Computed values

Crystal & System & Functional & Remark & Result \\
\hline
amorphous In-Ga-Zn oxide (In:Ga:Zn = 1:3:2) & In atom (bonded to 6 O; 3.92 Å from the defect) at interstitial H (charge +1; as a hydroxyl; nearest metals Ga at 2.5 Å, Zn at 2.7 Å, In at 2.8 Å, Ga at 3.4 Å and Ga at 3.4 Å) & r2SCAN & not checked against measurements; a learned potential made the glass; without the cell's charged background, about 0.2 eV higher per unit of positive charge; with the core hole its sign may differ & In 1s binding energy shift in the initial-state approximation, relative to the In mean in the pristine film -0.11 eV; In 1s binding energy shift without final-state effects, relative to the same atom in the absence of the defect -0.26 eV \\
amorphous In-Ga-Zn-O (In:Ga:Zn = 4:2:3) & O atom (bonded to 4 Zn; 3.80 Å from the defect) at interstitial H (charge +1; as a hydroxyl; nearest metals Zn at 2.4 Å, Zn at 2.5 Å, Zn at 2.6 Å, In at 2.8 Å and In at 3.6 Å) & r2SCAN & such values missed their lab check; a learned potential made the glass; includes a lasting rearrangement of the glass & ¹⁷O quadrupolar coupling constant C_Q 2.05 MHz; electric field gradient asymmetry parameter 0.79 \\